Fe2Co3Ni3 (Pmmm)
functional: GGA-PBEsol
total magnetic moment per atom: 1.47 Bohr magnetons per atom